At the DFT-r2SCAN level, Bi5K3O12 (#6) shows a density of 7.34 g/cm³, an energy above competing phases of 24 meV/atom, a cohesive energy of 3.67 eV/atom and a states at Fermi level of 0.09 per eV per atom.
At the r²SCAN+rVV10 level, CsLuS2 (#166) shows a density of 5.66 g/cm³, an energy above competing phases of -85 meV/atom and a cohesive energy of 5.00 eV/atom.
According to DFT-PBE, rocksalt thulium mononitride has a density of 10.92 g/cm³ and an energy above competing phases of -1367 meV/atom. Measurements on it find a density of 10.84 g/cm³ (NaCl type).
At the DFT-r2SCAN level, Fe2Mn5S8 (#111) shows a density of 3.35 g/cm³ and a cohesive energy of 4.16 eV/atom.
At the DFT-PBE level, Hf2TiO6 (P21/c) shows a density of 7.76 g/cm³, an energy above competing phases of 44 meV/atom and a cohesive energy of 7.38 eV/atom.
According to r²SCAN+U, Fe2Mg3NiO8 (#166) has a density of 4.33 g/cm³ and an energy above competing phases of 59 meV/atom.
At the r²SCAN+rVV10 level, AlCl6CsMg (#216) shows a density of 2.85 g/cm³ and a cohesive energy of 3.57 eV/atom.
According to DFT-r2SCAN, NbTi5 (#189) has a density of 5.25 g/cm³, an energy above competing phases of 73 meV/atom, a cohesive energy of 4.90 eV/atom and a states at Fermi level of 1.35 per eV per atom.
At the DFT-r2SCAN level, Fe2IrTcO8 (Cmm2) shows a density of 7.03 g/cm³, a cohesive energy of 5.19 eV/atom and a states at Fermi level of 0.166 per eV per atom.
According to DFT-r2SCAN, orthorhombic gadolinium scandium oxide has a density of 6.64 g/cm³, an energy above competing phases of -6 meV/atom and a cohesive energy of 7.11 eV/atom. Measurements on it find a density of 6.638 g/cm³ (perovskite, from unit-cell volume).
According to DFT-r2SCAN, MnV2O6 (manganese(II) metavanadate) (#139) has a density of 1.67 g/cm³, an energy above competing phases of 63 meV/atom and a cohesive energy of 5.69 eV/atom.
At the DFT-r2SCAN level, Co4InLu (#216) shows a density of 10.13 g/cm³, an energy above competing phases of 39 meV/atom, a cohesive energy of 4.42 eV/atom and a states at Fermi level of 1.15 per eV per atom.